DFT results

Within r2SCAN+rVV10, a (100)-oriented Ta2AlO6 surface (P4_2/mnm) (4.6 Å thick) is found to have a work function of 3.9 eV.
a (11-20)-oriented Ni3AuInBi surface (P3m1) (8.8 Å thick) was studied in AM05, where its work function equals 4.2 eV.
Within PBEsol, a (10-10) slab of Sc3Ru2Ir (approximately 8 Å thick, {211} in cubic notation, with cobalt replacing the outermost iridium) is found to have a work function of 3.6 eV.
Within HSE06, a (311)-oriented Pt3Al surface (Pm-3m) (7.0 Å thick) is found to have a work function of 5.2 eV.
The (010) surface of Pt6Ge3Si (Amm2) (5.2 Å film) was studied in HSE03, where its work function equals 5.1 eV.
Within HSE06, a (101) slab of Sc2O (around 12 angstroms thick, outermost scandium swapped out for lutetium) is found to have a work function of 3.2 eV.
Within PBEsol, a (001)-oriented TiSiGe surface (P2/c) (8.4 Å thick) is found to have a work function of 4.3 eV.
A sheet of ZnIn2Se4 (P3m1) (1 layer) was studied in mTASK (remark: doubtful), where its work function equals 6.5 eV.
Within LDA, a (101)-oriented ordered Ti2Ge0.5Si0.5 surface (P4/mcc) (9.6 Å thick) is found to have a work function of 3.7 eV.
A (001) slab of Sc5Bi4Se (thickness: approx. 15 Å, indexing: ordered cell, substitution: Sb for outermost Bi) was studied in optPBE-vdW, where its work function equals 4.1 eV.
A (101) film of Mg3AuAg2 (about 9 Å thick ({310} on the underlying cubic axes)) was studied in optB88-vdW, where its work function equals 3.9 eV.
Within TASK, a sheet of HfZrTiTe6 (Cm) (2 layers) is found to have a work function of 4.7 eV.
The (001) surface of Ra2AuO3 (Immm) (13.4 Å film) was studied in r2SCAN+SOC, where its work function equals 1.3 eV.
Within PBEsol, a (11-20)-oriented Ba2Rh surface (P-3m1) (4.4 Å thick) is found to have a work function of 2.1 eV.
Within HSE06, a (110) slab of SrCa2Al (thickness t ≈ 8 Å (ordered-cell indices)) is found to have a work function of 2.9 eV.
Within HSE06, a (100) slab of Sr2CoPtO6 (around 8 angstroms thick, outermost oxygen swapped out for selenium) is found to have a work function of 5.7 eV.
a (100)-oriented ZrHgS2 surface (C2/c) (15.5 Å thick) was studied in HISS, where its work function equals 5.1 eV.
a (10-11)-oriented TaCo6Si6 surface (P6/mmm) (7.3 Å thick) was studied in PBEsol, where its work function equals 5.1 eV.
Within r2SCAN+D3(BJ)-ATM+SOC, a (110)-oriented Ru3B surface (Cmcm) (8.0 Å thick) is found to have a work function of 4.4 eV.
Within LDA, a (110)-oriented NbIr8 surface (I4/mmm) (11.6 Å thick) is found to have a work function of 5.6 eV.
Within r2SCAN+rVV10, a 2D sheet of RhNi3Se8 (P-3m1) (2 ML) is found to have a work function of 5.5 eV.
Within r2SCAN+D4, a (11-20)-oriented GaB2P2Sb surface (P3m1) (5.4 Å thick) is found to have a work function of 5.2 eV.
Within rev-vdW-DF2, a (010)-oriented La2WMoC3 surface (Cm) (5.1 Å thick) is found to have a work function of 3.1 eV.
a (11-20)-oriented ZrNiSi surface (P6_3mc) (8.0 Å thick) was studied in r2SCAN, where its work function equals 4.1 eV.